DFT results

Crystal  Space group  Theory  Shear modulus [GPa]  Young's modulus [GPa]  Poisson's ratio  Density ρ [g/cc]  Hydrostatic bulk modulus [GPa]  A^U  experiment
Y8Te4Se3S  R-3m  r2SCAN+rVV10  35.5  92.1  0.30  5.96  75.9  2.7  -
Li2HfO3  C2/c  r2SCAN  69.3  173  0.25  6.70  98.7  1.7  Li2HfO3 (Cc): density = 6.54 g/cm³ (directly measured, not X-ray density)
Tm4Mn4Sn7  I4/mmm  r2SCAN  47.7  117  0.22  8.63  70.6  0.06  -
Rh2Pd2Pt3  C2/m  r2SCAN  87.7  233  0.33  16.1  223  0.64  -
In2WO6  P42/mnm  r2SCAN  79.1  209  0.32  7.63  193  1.7  -
KAu4In2  I4/mcm  r2SCAN  22.4  61.0  0.36  10.9  65.7  0.54  -
Mg2AgGa3  Pmm2  r2SCAN  18.7  51.2  0.37  5.60  62.9  0.57  -
wurtzite MgTe  -  r2SCAN+rVV10  12.7  34.4  0.35  3.77  38.5  0.15  density = 3.86 g/cm³ (wurtzite, calculated density)
ScAuAl  P-62c  r2SCAN  44.9  119  0.33  8.09  113  5.3  -
Ti4WRh3  P4/mmm  r2SCAN  47.1  131  0.39  9.45  202  3.6  -
PdPS4  P-1  r2SCAN+rVV10  7.1  18.4  0.29  3.09  12.7  5.3  -
Nb2FeB2  P4/mbm  r2SCAN  169  414  0.22  7.65  247  0.34  -